Computed values

crystal; symmetry; functional; result
Ti₃Ta₃Sb₂; #155; DFT (r2SCAN); "shortest Ti–Ta bond length 2.62 angstrom; shortest Ti–Sb bond length 2.90 angstrom"
C10H8F3LiN4O; P-1; r2SCAN+rVV10; "shortest C–H bond length 1.09 angstrom; shortest C–N bond length 1.15 angstrom; shortest C–F bond length 1.34 angstrom; shortest C–O bond length 1.44 angstrom; shortest Li–O bond length 1.94 angstrom"
C19H13ClN2O2; P-1; r2SCAN+rVV10; "shortest C–H bond length 1.08 angstrom; shortest C–O bond length 1.21 angstrom; N–N nearest-neighbor distance 1.36 angstrom; C–C nearest-neighbor distance 1.37 angstrom; shortest C–Cl bond length 1.75 angstrom"
C₁₅H₁₂N₂OS; #2; r2SCAN+rVV10; "shortest H–O bond length 1.02 angstrom; shortest C–H bond length 1.08 angstrom; shortest C–N bond length 1.31 angstrom; shortest C–O bond length 1.33 angstrom; C–C nearest-neighbor distance 1.37 angstrom; shortest C–S bond length 1.72 angstrom"
K₂Pb₂S₃; #199; r2SCAN+rVV10; "shortest Pb–S bond length 2.70 angstrom; shortest K–S bond length 3.07 angstrom"
PdTi₂Se₆; #12; r2SCAN+rVV10; "shortest Pd–Se bond length 2.44 angstrom; shortest Ti–Se bond length 2.56 angstrom"
Ga₂GeBr₈; #12; r2SCAN+rVV10; "shortest Ga–Br bond length 2.29 angstrom; shortest Ge–Br bond length 2.81 angstrom"
Sc8Ni2Rh; C2/m; DFT (r2SCAN); "shortest Sc–Ni bond length 2.49 angstrom; shortest Sc–Rh bond length 2.74 angstrom"
TlLa₅Se₈; #82; r2SCAN+rVV10; "shortest La–Se bond length 3.01 angstrom; shortest Tl–Se bond length 3.19 angstrom"
HfNbSb; Pnma; DFT (r2SCAN); "shortest Nb–Sb bond length 2.77 angstrom; shortest Hf–Sb bond length 2.91 angstrom"
Cs₂Ho₂PuS₆; #12; r2SCAN+rVV10; "shortest Pu–S bond length 2.70 angstrom; shortest Ho–S bond length 2.72 angstrom; shortest Cs–S bond length 3.49 angstrom"
C₁₅H₁₃Br₄NO₄; #2; r2SCAN+rVV10; "shortest C–H bond length 1.08 angstrom; shortest C–O bond length 1.22 angstrom; shortest C–N bond length 1.31 angstrom; C–C nearest-neighbor distance 1.38 angstrom; shortest C–Br bond length 1.88 angstrom"